formula	space group	system	functional	remark	result
Tl₇Ca₂Cd₁₂Te₉F₁₇	No. 115	-	r²SCAN	-	ρ 6.38 g/cm³; formation energy with respect to competing phases 38 meV per atom; energy of cohesion 3.18 eV/atom
Fm-3m RbBr(100) on P43212 ZnP2(001), fit 2	-	-	r2SCAN+rVV10 with HSE06 band edges	-	valence band offset Ev(RbBr) − Ev(ZnP₂) -2.59 eV; conduction band offset Ec(RbBr) − Ec(ZnP₂) 0.642 eV
TaRu₄Al₃	No. 123	partner: MgO(001)	r²SCAN	-	adhesion energy per unit area on MgO(001) from r2SCAN DFT 2.10 J m-2; wetting ratio on MgO(001) (r2SCAN) 0.37
R-3c Ni3C(01-12) on Fm-3m SrS(100)	-	-	r2SCAN+rVV10	this method failed a lab check: work of separation	work of separation W_sep 1.53 J m-2
trigonal MgCl₂(0001) deposited on orthorhombic MgSiN₂(100)	-	-	r2SCAN+rVV10 with HSE06 band edges	-	valence band offset Ev(MgCl₂) − Ev(MgSiN₂) -1.75 eV; conduction band offset Ec(MgCl₂) − Ec(MgSiN₂) -0.341 eV
β-Al₀.₂₅In₀.₅Ga₁.₂₅O₃–β-AlₓIn₁₋ₓGaO₃ (x = 0.75) heterointerface, strained to β-Al₀.₇₅In₀.₅Ga₀.₇₅O₃ (2̄01)	-	-	a dielectric-dependent hybrid with spin–orbit coupling	-	conduction band offset Ec(β-Al₀.₇₅In₀.₂₅GaO₃) − Ec(β-Al₀.₂₅In₀.₅Ga₁.₂₅O₃) 0.422 eV; theoretical bandgap of β-Al₀.₂₅In₀.₅Ga₁.₂₅O₃ 4.63 eV; theoretical bandgap of β-Al₀.₇₅In₀.₂₅GaO₃ 5.30 eV
trigonal HfS₂(0001) deposited on monoclinic LuNbO₄(221̄)	-	-	r2SCAN+rVV10 with HSE06 band edges	-	valence band offset Ev(HfS₂) − Ev(LuNbO₄) 2.05 eV; conduction band offset Ec(HfS₂) − Ec(LuNbO₄) -1.31 eV
RuZn	No. 221	-	r²SCAN	-	theoretical Eg 0.0 eV